Computed values

RPBE run on NH2 on pristine β-Mo2N-type tetragonal W2N(001), undissociated, 0.68 molecules/nm² (remark: the surface is metastable, as it has a lower form) finished: shortest N(adsorbate)-W(surface) bond length = 2.22 Å